According to r2SCAN, the Zr2Be3Si (111) surface (Fmmm) has a vacuum work function of 4.21 eV.

At the r2SCAN+rVV10 level, the (10-11) surface of YbIn2 (P63/mmc) shows a vacuum work function of 4.08 eV.

At the PBEsol level, the Rh2InGa (001) surface (P4/mmm) shows a vacuum work function of 3.80 eV.

At the r2SCAN level, the Nb8Re (100) surface (I4/mmm) shows a vacuum work function of 3.71 eV.

At the r2SCAN level, the Ti5Si2Sb (001) surface (I4/mcm) shows a vacuum work function of 4.23 eV.

At the r2SCAN level, the (116) surface of LaMgSi2 (I41/amd) shows a vacuum work function of 3.78 eV.

At the r2SCAN level, the OsPdAl2 (103) surface (P4/mmm) shows a vacuum work function of 4.51 eV.

According to r2SCAN, the CrGa2 (001) surface (P4/mmm) has a vacuum work function of 3.99 eV.

According to r2SCAN+rVV10, the SrAg2Bi2 (111) surface (P4/nmm) has a vacuum work function of 4.06 eV.

At the r2SCAN level, the (001) surface of ScRhSi (Pnma) shows a vacuum work function of 2.95 eV.

At the PBEsol level, the (11-20) surface of Ca3Pd2 (R-3) shows a vacuum work function of 2.70 eV.

At the r2SCAN level, the NiZnGa (112) surface (P42/mmc) (spin-paired calculation) shows a vacuum work function of 4.63 eV.

According to r2SCAN, the ScZr2Ga2 (201) surface (P4/mbm) has a vacuum work function of 4.19 eV.

According to r2SCAN, the LaPd3Pt2 (041) surface (Cmmm) has a vacuum work function of 4.07 eV.

At the r2SCAN level, the D022 TaGa3 (112) surface shows a vacuum work function of 4.41 eV.

At the vdW-DF-cx level, the (0001) surface of tsumoite (bismuth monotelluride) shows a vacuum work function of 4.78 eV.

At the r2SCAN+rVV10 level, the Ir2Pt (01-11) surface (P-3m1) shows a vacuum work function of 5.67 eV.

According to RPBE, the (11-20) surface of In6Sn7 (R-3m) has a vacuum work function of 3.94 eV.

According to r2SCAN+rVV10, the In2BiTe (0001) surface (P-3m1) has a vacuum work function of 4.64 eV.

According to r2SCAN+rVV10, the PrRhI (0001) surface (P-3m1) has a vacuum work function of 4.74 eV.

At the r2SCAN+rVV10 level, the (221) surface of A15 V3Ir (Pm-3n) shows a vacuum work function of 4.20 eV.

According to r2SCAN, the Ti3SiO (010) surface (Cmcm) has a vacuum work function of 3.76 eV.

According to r2SCAN, the TaNb6Au (221) surface (Pm-3) has a vacuum work function of 3.75 eV.

According to r2SCAN, the (11-20) surface of LaMg6Ge2 (P-3m1) has a vacuum work function of 3.57 eV.